We ran rev-vdW-DF2 on the ZnCl2 crystal (layered solid with P42/nmc symmetry and 2 formula units per primitive unit cell) and found that its volumetric mass density is 3.122 g/cm^3, its lattice constant a is 3.681 Å, its lattice constant c is 10.700 Å and its lowest optical phonon frequency ω_opt(Γ) is 37 cm⁻¹. When wurtzite AlN with 8.33% Ga on the cation sublattice (unstressed, disorder represented by a single Al44Ga4N48 quasirandom cell) is calculated with r²SCAN+rVV10, the mass per unit volume is 3.540 g/cm^3, the effective frequency of polar phonons polarized perpendicular to c is 669 cm⁻¹ and the effective IR-active phonon frequency for E ∥ c is 616 cm⁻¹. We ran rev-vdW-DF2 on solid Ga2(C6H14NO)2(Me)4 (C6H14NO has SMILES CNCC(C)(C)C[O-]) (hypothetical molecular crystal isostructural with its aluminum counterpart, space group P21/c, 2 formula units per primitive cell) and found that its volumetric mass density is 1.349 g/cm^3 and its unit cell dimension along the unique axis is 12.124 Å. When a-ZrB2 (non-spin-polarized) is calculated with RPBE on rescaled r²SCAN cells (remark: not checked against measurements; a learned potential made the glass), the specific mass is 5.48 g/cm^3. When ZrO2:In (Pca2₁, 12.5% cation-site substitution, 3.12% of O sites vacant for charge balance) (unstressed, disorder represented by a single Zr28In4O62 quasirandom cell) is calculated with r²SCAN+rVV10, the mass per unit volume is 6.086 g/cm^3 and the effective IR-active phonon frequency is 289 cm⁻¹. We ran DFT-PBEsol on randomly placed Ti atoms on Si sites in TiSi2 (Cmcm) (3.0 per 100 lattice sites, or 5% of the Si sites) and found that its mass per unit volume is 4.17 g/cm^3 and its volume change relative to the perfect crystal with the same number of lattice sites (uncertainty at least 0.5 percentage points) is 0.8 %. When solid W(C2HF6P)(CO)5 (C2HF6P has SMILES FC(F)(F)PC(F)(F)F) (molecular crystal, space group P-1, 2 formula units per primitive cell) is calculated with rev-vdW-DF2, the volumetric mass density is 2.630 g/cm^3 and the lowest optical phonon frequency ω_opt(Γ) is 18 cm⁻¹. When t-phase ZrO2 (space group P42/nmc) with 6.25 cation% Ge (epitaxially strained to the (111) plane of the polar phase at -1% biaxial strain, in its own lowest-energy orientation, single Zr30Ge2O64 SQS) is calculated with r²SCAN+rVV10, the mass per unit volume is 6.046 g/cm^3 and the effective IR-active phonon frequency is 211 cm⁻¹. When polar orthorhombic (Pca21) HfO2 with Lu on 3.12% of the cation sites and Nb on 3.12% of the cation sites (stress-free, one quasi-random Hf30LuNbO64 cell) is calculated with r²SCAN+rVV10, the mass per unit volume is 10.404 g/cm^3 and the effective IR-active phonon frequency is 309 cm⁻¹. When charge-compensated La-doped tetragonal ZrO2 (P42/nmc) with La on 6.25% of cation sites and vacancies on 1.56% of O sites (epitaxially strained to the (111) plane of the polar phase at +3% biaxial strain, in its own lowest-energy orientation, single Zr30La2O63 SQS) is calculated with r²SCAN+rVV10 (remark: the tetragonal cell is distorted, and is tetragonal only on average), the mass per unit volume is 5.898 g/cm^3 and the effective IR-active phonon frequency is 213 cm⁻¹. When polar orthorhombic (Pca21) Hf0.5Zr0.5O2 with uncompensated vacancies on 3.12% of the O sites ((111) film at -2% biaxial strain, one quasi-random Hf16Zr16O62 cell) is calculated with r²SCAN+rVV10, the mass per unit volume is 8.458 g/cm^3 and the effective IR-active phonon frequency is 329 cm⁻¹. When monoclinic P21/c Hf0.25Zr0.75O2 doped with 6.25% Ge on the cation sites (unstressed, disorder represented by a single Zr23Hf7Ge2O64 quasirandom cell) is calculated with r²SCAN+rVV10, the mass per unit volume is 6.750 g/cm^3 and the effective IR-active phonon frequency is 345 cm⁻¹. We ran r²SCAN+rVV10 on Ga,Sc-codoped polar orthorhombic (Pca2_1) Hf0.5Zr0.5O2 with Ga on 6.25% and Sc on 6.25% of the cation sites and compensating vacancies on 3.12% of the O sites (unstressed, disorder represented by a single Hf14Zr14Ga2Sc2O62 quasirandom cell) (remark: a more distorted form of the stress-free polar phase is lower) and found that its mass per unit volume is 7.761 g/cm^3 and its effective IR-active phonon frequency is 293 cm⁻¹. When disorder due to antisite defects in W5Si3 (I4/mcm) (long-range order parameter S = 0.76, with 1 fully ordered and 0 fully disordered) is calculated with DFT-PBEsol, the mass per unit volume is 14.4 g/cm^3 and the volume change relative to the perfect crystal with the same number of lattice sites (uncertainty at least 0.5 percentage points) is 2.3 %. When wurtzite Al0.67Sc0.33N with Si on 4.17% of the cation sites and C on 4.17% of the anion sites (stress-free, one quasi-random Al30Sc16Si2C2N46 cell) is calculated with r²SCAN+rVV10, the mass per unit volume is 3.393 g/cm^3, the effective frequency of polar phonons polarized perpendicular to c is 614 cm⁻¹ and the effective IR-active phonon frequency for E ∥ c is 483 cm⁻¹. When random substitution of silicon by molybdenum in Mo3Si (Pm-3n) (3.1 defects per 100 lattice sites, i.e. 12% of the Si sublattice) is calculated with DFT-PBEsol, the mass per unit volume is 9.34 g/cm^3 and the volume change relative to the perfect crystal with the same number of lattice sites (uncertainty at least 0.5 percentage points) is 1.2 %. When Mg-Ge co-doped wurtzite GaN with 8.33% Mg and 8.33% Ge on the cation sites (unstressed, disorder represented by a single Ga40Mg4Ge4N48 quasirandom cell) is calculated with r²SCAN+rVV10, the mass per unit volume is 5.844 g/cm^3, the effective frequency of polar phonons polarized perpendicular to c is 550 cm⁻¹ and the effective IR-active phonon frequency for E ∥ c is 524 cm⁻¹. When random substitution of nitrogen by oxygen in ZrN (Fm-3m) (2.9 defects per 100 lattice sites, i.e. 6% of the N sublattice) is calculated with DFT-PBEsol, the mass per unit volume is 7.40 g/cm^3 and the volume change relative to the perfect crystal with the same number of lattice sites (uncertainty at least 0.5 percentage points) is 0.1 %. We ran r²SCAN+rVV10 on t-phase ZrO2 (space group P42/nmc) with 12.5 cation% Ce (unstressed, disorder represented by a single Zr28Ce4O64 quasirandom cell) and found that its mass per unit volume is 6.249 g/cm^3 and its effective IR-active phonon frequency is 215 cm⁻¹. When a-Ir45Ta55 (non-spin-polarized) is calculated with PBEsol on rescaled r²SCAN cells (remark: not checked against measurements; a learned potential made the glass), the specific mass is 18.66 g/cm^3. When 6.25 cat.% Si-doped tetragonal Hf0.5Zr0.5O2 (P42/nmc) with 1.56% uncompensated O vacancies per O site (unstressed, disorder represented by a single Hf15Zr15Si2O63 quasirandom cell) is calculated with r²SCAN+rVV10 (remark: the tetragonal cell is distorted, and is tetragonal only on average), the mass per unit volume is 8.028 g/cm^3. When Al2O3 (amorphous) (across 5 models of 110 atoms each) is calculated with r²SCAN+rVV10 (remark: a learned potential made the glass), the density is 3.18 g/cm³. We ran rev-vdW-DF2 on solid Ga(C9H11F6N2O)(Me)2 (C9H11F6N2O has SMILES CN(C)CCN=C(C=C([O-])C(F)(F)F)C(F)(F)F) (molecular crystal, space group P21/c, 4 formula units per primitive cell, hypothetical packing copied from the In analogue, an ordered model of a disordered crystal) and found that its volumetric mass density is 1.685 g/cm^3 and its unit cell dimension along the unique axis is 10.573 Å. When polar orthorhombic (Pca21) HfO2 ((101) film at +2% biaxial strain) is calculated with r²SCAN+rVV10, the mass per unit volume is 10.318 g/cm^3 and the effective IR-active phonon frequency is 290 cm⁻¹.